We ran PET-OMat-S (machine-learned potential) on rhombohedral Ga2Sc2AlN5 (space group R3m, rhombohedral) and found that its heat of formation is -1.0 eV per atom.
When trigonal V2Ru (space group P-3m1, trigonal) is calculated with hybrid DFT (HSE06) (remark: doubtful: it includes the strain energy of another functional's geometry), the heat of formation is -0.5 eV per atom.
We ran r2SCAN+D3(BJ) on rhombohedral LaAgO3 (space group R-3c, rhombohedral) and found that its heat of formation is -1.9 eV per atom.
We ran r2SCAN+SOC on trigonal LaAgSeS (space group P3m1, trigonal) and found that its heat of formation is -1.5 eV per atom.
When trigonal In2Al2PAs3 (space group P3m1, trigonal) is calculated with PET-OMAD-S (machine-learned potential), the heat of formation is -0.3 eV per atom.
When In4GaAs5 (space group Imm2) is calculated with DFT (LDA), the heat of formation is -0.2 eV per atom.
When monoclinic Sc2InAl2GaN6 (space group Pm, monoclinic) is calculated with DFT (r2SCAN), the heat of formation is -1.1 eV per atom.
When triclinic ZnScGaSeS2Te (space group P1, triclinic) is calculated with DFT (r2SCAN), the heat of formation is -1.1 eV per atom.